Q: What does DFT-r2SCAN give for WGeO4 (P2/c)?
A: The shortest distance from W to another atom is 1.755 Å.

Q: What does DFT-PBEsol give for WTeO6 (P4mm) (remark: doubtful)?
A: The shortest distance from W to another atom is 1.767 Å.